DFT results

chromium iridium phosphide (CrIrP) in Pnma
functional: r2SCAN meta-GGA
average volume per atom: 13.7 Å3/atom

rubidium lithium beryllium bromide (RbLiBe2Br6) in R-3
functional: r²SCAN+rVV10
calculated minimum direct band gap: 5.40 eV

magnesium rhodium antimonide (Mg4Rh7Sb6) in Im-3m
functional: r2SCAN meta-GGA
elastic stiffness constant C11: 226 GPa
elastic stiffness constant C12: 81.5 GPa
elastic stiffness constant C44: 63.4 GPa

Ba1 Br1 Mn1 O2 in Cmcm
functional: HSE06 hybrid DFT
maximum absolute local magnetic moment on Mn (atomic-sphere integration): 3.23 μ_B

strontium rhodium carbide (SrRhC2) in P41
functional: r2SCAN meta-GGA
interband ε_2 at 3 eV: 9.4
interband ε_2 at 5 eV: 4.4

intermetallic Ba4SrInAl5 in P-6m2
functional: r2SCAN meta-GGA
5p orbital population per Ba atom (occupied states): 6.0
occupied Ba 5p band center relative to the Fermi level: -14.11 eV
5s orbital population per In atom (occupied states): 1.6
occupied In 5s band center relative to the Fermi level: -4.75 eV
5p orbital population per In atom (occupied states): 3.5
occupied In 5p band center relative to the Fermi level: -0.54 eV

zirconium manganese germanide (Zr2Mn3Ge) in P63/mmc
functional: r2SCAN meta-GGA
mean Zr Bader volume: 16.2 Å^3
mean Mn Bader volume: 15.9 Å^3
mean Ge Bader volume: 20.6 Å^3

I1 K1 O6 Ra2 in Fm-3m
functional: r2SCAN meta-GGA
energy spacing of the two uppermost valence bands: 0.00 eV

calcium copper vanadium oxide (CaCu2V2O8) in P21/c
functional: r2SCAN meta-GGA
electron density-of-states effective mass: 9.4 mₑ
effective DOS N_c (T = 300 K): 7.2e+20 per cm³
energy difference from the first conduction band to the next with the same spin: 0.00 eV
hole effective mass m_h*: 21 mₑ
hole density-of-states effective mass: 12 mₑ
valence band effective density of states N_v at room temperature: 1e+21 per cm³

MgAg2In in P63/mmc
functional: r2SCAN meta-GGA
formation energy from the elements: -0.13 eV atom⁻¹

magnesium titanium oxide (MgTi23O40) in Cm
functional: r²SCAN+U
band gap pressure coefficient: -18.0 meV/GPa
calculated band gap volume deformation potential: 3.21 eV
volume dependence of the magnetic moment, ∂ln m/∂ln V: 0.43
B: 178 GPa

TlCuNpS3 in Cmcm
functional: r2SCAN meta-GGA
closest Cu–S contact distance: 2.29 Å
closest Np–S contact distance: 2.71 Å
closest Tl–S contact distance: 3.27 Å

sodium lanthanum silver selenide (NaLa2AgSe4) in P2/m
functional: r²SCAN with spin–orbit coupling
spin-splitting energy ΔE (VB): 0.00 meV
linear spin-splitting coefficient for holes: 0.00 eV Å
conduction-electron spin splitting: 0.00 meV
spin-splitting strength α in the conduction band: 0.00 eV Å

intermetallic Sc2Rh in I4/mcm
functional: r2SCAN meta-GGA
average volume per atom: 20.0 Å3/atom

B2 O6 Sc1 Y1 in R-3
functional: r2SCAN meta-GGA
shear modulus G: 70.2 GPa
Young modulus: 184 GPa
Poisson's ratio (μ): 0.31
calculated density: 3.83 g/cc
B: 155 GPa
universal anisotropy factor A_U: 1.0

wurtz-stannite AgCd2GaSe4 in Pmn21
functional: r²SCAN+rVV10
4d orbital population per Ag atom (occupied states): 9.9
silver 4d band centre (filled states only, valence band top at zero): -2.92 eV
4d orbital population per Cd atom (occupied states): 10
cadmium 4d band centre (filled states only, valence band top at zero): -8.18 eV
4s orbital population per Ga atom (occupied states): 1.0
gallium 4s band centre (filled states only, valence band top at zero): -7.61 eV

C18H14N2O4S in P-1
functional: r²SCAN with spin–orbit coupling
spin-splitting energy ΔE (VB): 0.00 meV
linear spin-splitting coefficient for holes: 0.00 eV Å
conduction-electron spin splitting: 0.00 meV
spin-splitting strength α in the conduction band: 0.00 eV Å

intermetallic Nb12GaSn3 in Pmmm
functional: r2SCAN meta-GGA
400–700 nm absorption cross section per volume of a sphere in water in the small-particle limit: 11 μm²/μm³
700–1350 nm absorption cross section per volume of a sphere in water in the small-particle limit: 4.3 μm²/μm³

intermetallic HfZr2Ga9 in P4/mmm
functional: r2SCAN meta-GGA
bulk modulus K: 105 GPa

ytterbium iron aluminum silicide (Yb5Fe4Al17Si6) in P4/mmm
functional: r2SCAN meta-GGA
shear modulus G: 69.2 GPa
Young modulus: 166 GPa
Poisson's ratio (μ): 0.20
calculated density: 5.49 g/cc
B: 91.0 GPa
universal anisotropy factor A_U: 0.18

MgMnCo2C in P4/mmm
functional: r2SCAN meta-GGA
size of the Mn NMR quadrupolar coupling C_Q: 107 MHz
highest nuclear quadrupole resonance frequency of manganese: 32.2 MHz
V_zz(Co): -3.61 ×10²¹ V/m²
Co quadrupolar asymmetry parameter η_Q: 0.16
size of the Co NMR quadrupolar coupling C_Q: 36.7 MHz
highest nuclear quadrupole resonance frequency of cobalt: 7.83 MHz

rubidium lithium gadolinium bromide (Rb2LiGdBr6) in Fm-3m
functional: r²SCAN+rVV10
convex hull distance ΔE_hull: 24 meV/atom
E_coh: 3.66 eV atom⁻¹
calculated density: 4.17 g/cc

Zr5Ir3 in P63/mcm
functional: r2SCAN meta-GGA
mean Zr Bader volume: 15.0 Å^3
mean Ir Bader volume: 26.5 Å^3

Nd2CuO4-type La2PdO4
functional: r2SCAN meta-GGA
shear modulus G: 58.8 GPa
Young modulus: 154 GPa
Poisson's ratio (μ): 0.31
calculated density: 7.16 g/cc
B: 134 GPa
universal anisotropy factor A_U: 0.88
expt.: density = 7.177 g/cm³ (powder, X-ray)

Sb2 Si1 Ti4 V1 in I4/mcm
functional: r2SCAN meta-GGA
formation energy from the elements: -0.65 eV atom⁻¹

RhCu2Al7 in P4/mnc
functional: r2SCAN meta-GGA
CIE L*: 83
CIELAB a*: 1
CIELAB b*: -3
C*_ab: 3

CuGaOS in P21/c
functional: HSE06 hybrid DFT
calculated minimum direct band gap: 1.34 eV
calculated energy gap including spin-orbit interaction: 1.33 eV

intermetallic La3Ir4Ga2 in C2/m
functional: r2SCAN meta-GGA
elastic stiffness constant C44: 26.8 GPa
elastic stiffness constant C55: 32.8 GPa
elastic stiffness constant C66: 21.6 GPa
elastic stiffness constant C15: 0.0 GPa
elastic stiffness constant C25: -1.2 GPa
elastic stiffness constant C35: 16.6 GPa

ordered Na0.375Li0.625Cl in R-3m
functional: r2SCAN meta-GGA
electron density-of-states effective mass: 0.45 mₑ
effective DOS N_c (T = 300 K): 7.6e+18 per cm³
spacing of the two lowest CBs: 0.93 eV
hole effective mass m_h*: 2.5 mₑ
hole density-of-states effective mass: 8.7 mₑ
valence band effective density of states N_v at room temperature: 6.4e+20 per cm³

C18H28CuN6O10 in P-1
functional: r²SCAN+rVV10
2p orbital population per C atom (occupied states): 2.7
carbon 2p band centre (filled states only, valence band top at zero): -6.19 eV
2p orbital population per O atom (occupied states): 4.6
oxygen 2p band centre (filled states only, valence band top at zero): -4.63 eV

potassium chromium chloride (K4CrCl6) in P4/mnc
functional: r²SCAN+U+rVV10
calculated energy gap: 1.52 eV

intermetallic Zr2Ir9Zn in P4/mmm
functional: r2SCAN meta-GGA
ρλ along the worst axis: 18.3 ×10⁻¹⁶ Ω m²